[r²SCAN with HSE06 band edges] ZnPtF6 (space group R-3), Pt on Zn's site (remark: further charges may be stable): trap level Et − Ev (2+/1+) = 0.97 eV, trap depth Ec − Et (2+/1+) = 3.39 eV, trap level Et − Ev (1+/0) = 2.08 eV, trap depth Ec − Et (1+/0) = 2.28 eV
[DFT-HSE06] Ti3Sn7O20 (space group Cmmm, orthorhombic), Ti monovacancy, position 2a, x/a = 0, y/b = 0, z/c = 0 (remark: further charges may be stable): trap level Et − Ev (1-/3-) = 1.78 eV, trap depth Ec − Et (1-/3-) = 1.93 eV, trap level Et − Ev (3-/4-) = 1.85 eV, trap depth Ec − Et (3-/4-) = 1.86 eV
[r²SCAN+rVV10 with HSE06 band edges] Zn3BeTe4 (space group P-43m, cubic), Zn self-interstitial (remark: further charges may be stable): trap level Et − Ev (2+/1+) = 1.06 eV, trap depth Ec − Et (2+/1+) = 1.71 eV, trap level Et − Ev (1+/0) = 1.34 eV, trap depth Ec − Et (1+/0) = 1.44 eV, trap level Et − Ev (0/2-) = 2.52 eV, trap depth Ec − Et (0/2-) = 0.26 eV
[r²SCAN with HSE06 band edges] MgZn2N2 (space group P-3m1, trigonal), Al substitutional on Mg: trap level Et − Ev (1+/0) = 1.45 eV, trap depth Ec − Et (1+/0) = 0.00 eV